DFT results

With BEEF-vdW, we obtain for Zr3MoAl2N2 (space group P3m1) a DOS near E$_{F}$ (about ±0.2 eV) of 0.395 states/eV per atom. Calculations on As-site Sb (site 1 of 2) in Y$_{8}$SiAs$_{4}$S$_{3}$ (space group R-3m) (1 in 8) with SG4 (remark: doubtful: it includes the strain energy of another functional's geometry) yield a substitution energy of 1.12 eV. Calculations on a (100)-oriented surface of PtTi$_{2}$ScN (space group I4/mcm) (5.7 Å film) with r²SCAN yield a DOS near E$_{F}$ (about ±0.2 eV) of 0.724 states/eV per atom. With LDA, we obtain for the (110) surface of BaAg3Sb2 (space group C2/m) (13.2 Å film) a calculated band gap of 0.00 eV. Calculations on Ge-site Se (site 1 of 2) in GeS$_{2}$ (space group Fdd2) (1 in 12) with PBEsol yield a substitution energy of 2.27 eV. Calculations on a (010)-oriented surface of Zn$_{5}$S$_{2}$SeTe$_{2}$ (space group Cm) (6.0 Å film) with HSE06 yield a calculated minimum direct band gap of 2.981 eV. Calculations on HfBe$_{2}$ (space group P6/mmm) with HSE06 (remark: doubtful: it includes the strain energy of another functional's geometry) yield an E$_{f}$ of -0.19 eV atom⁻¹. With HSE06, we obtain for the (001) surface of Au2Al (space group Pnma) (13.3 Å film) (remark: doubtful: it includes the strain energy of another functional's geometry) a specific surface energy of 1.24 J/m2. With PBEsol, we obtain for Heusler ZrAu2In (space group Fm-3m) a DOS near E$_{F}$ (about ±0.4 eV) of 0.365 states/eV per atom. With rVV10, we obtain for a sheet of VOF$_{3}$ (space group Cmc2$_{1}$) (2 layers) an electron affinity of 6.87 eV. Calculations on LiNbO3-type ULiO$_{3}$ with TASK yield a largest on-site spin moment of 1.155 Bohr magnetons. Calculations on Mo$_{2}$W$_{2}$Ta (space group R-3m) with PBEsol yield a calculated band gap of 0.00 eV. Calculations on a neutral K vacancy in KCu2TaSe4 (space group Pm) (32-atom cell) with HSE06 yield a calculated maximum gap around the Fermi energy of 2.526 eV and a calculated gap between the highest occupied and lowest unoccupied levels of 0.000 eV. With r²SCAN, we obtain for W$_{2}$NbTa (space group Fm-3m) a DOS near E$_{F}$ (about ±0.4 eV) of 0.750 states/eV per atom. With r²SCAN, we obtain for Co-site Ni (site 1 of 2) in Al$_{2}$PtCo$_{2}$IrMn$_{2}$ (space group P-4m2) (1 in 8) a DOS near E$_{F}$ (about ±0.4 eV) of 0.351 states/eV per atom, a spin polarization around the Fermi energy of 41.81 %, a total magnetic moment per cell of 37.45 Bohr magnetons and a largest on-site spin moment of 3.552 Bohr magnetons. With PBEsol, we obtain for the (010) surface of Sc2CuGe2 (space group C2/m) (6.0 Å film) an electron work function of 3.99 eV. With PET-OMat-S (machine-learned potential), we obtain for Ti-site Ga in Cr$_{2}$Ti (space group Fd-3m) (1 in 8) a substitution energy of 0.48 eV. Calculations on a (001)-oriented surface of NiRuSi (space group Pnma) (10.4 Å film) with HSE12s yield an electron work function of 4.72 eV. Calculations on a (0001)-oriented surface of Mo$_{4}$Nb$_{5}$ (space group P-3m1) (8.3 Å film) with PET-MAD-S 1.6 (machine-learned potential) yield a specific surface energy of 2.73 J/m2. Calculations on a neutral native Cl interstitial in VCdCsCl$_{6}$ (space group P312) (27-atom cell, from the pure elements) with PBEsol yield a defect formation enthalpy ΔH$_{f}$ of -0.37 eV. With PBEsol, we obtain for Al-site Hf (site 2 of 3) in Al$_{6}$Fe (space group Cmcm) (1 in 24) a DOS near E$_{F}$ (about ±0.4 eV) of 0.364 states/eV per atom. With PET-OMat-S (machine-learned potential), we obtain for MgCd$_{3}$S$_{2}$Se$_{2}$ (space group C2/m) a cell volume per atom of 21.6 Å³ per atom. Calculations on a neutral interstitial Cu atom in In$_{6}$PAs$_{5}$ (space group R3) (24-atom cell) with HSE06 yield a calculated maximum gap around the Fermi energy of 0.334 eV and a calculated gap between the highest occupied and lowest unoccupied levels of 0.000 eV. With PET-OMat-S (machine-learned potential), we obtain for AlHgCdAgS$_{4}$ (space group Ama2) a transverse sound velocity v$_{t}$ of the polycrystalline aggregate of 1.721 km/s and a θ$_{D}$ from the mean sound velocity of 199.3 K.